Computed values

Task: estimate the optB86b-vdW result for BaNi2As2 [C2/m, no. 12].
Answer: volume 19.8 Å3/atom

Q: What does r2SCAN+rVV10 give for Tl2MnSnS4 [I-42m, no. 121]?
A: The ΔHf is -0.71 eV/atom.